Within DFT-r2SCAN, Cu4Zn in I4/m is found to have a formation enthalpy of -0.06 eV/atom.

Within DFT-r2SCAN, Sr₃ScCrO₆ (strontium scandium chromium oxide) in R3̄c, no. 167 is found to have a formation enthalpy of -3.15 eV/atom.

Within DFT-r2SCAN, Ti₅Rh₆Ge (titanium rhodium germanide) in P2/m, no. 10 is found to have a formation enthalpy of -0.82 eV/atom.

CoMnSb₂O₆ in C2/c, no. 15 was studied in r2SCAN+U, where its formation enthalpy equals -1.47 eV/atom.

Within DFT-HSE06, MgVO₃ (magnesium vanadium oxide) in R3̄, no. 148 is found to have a formation enthalpy of -2.71 eV/atom.

Within DFT-r2SCAN, Zr₁₀In₃Sb₃ (zirconium indium antimonide) in P6̄2m, no. 189 is found to have a formation enthalpy of -0.61 eV/atom.

Within HSE06+D3, KLaTe₂ (potassium lanthanum telluride) in R3̄m, no. 166 is found to have a formation enthalpy of -1.70 eV/atom.

Hg₃Zn₂TeSe₄ in Imm2, no. 44 was studied in r2SCAN+rVV10, where its formation enthalpy equals -0.42 eV/atom.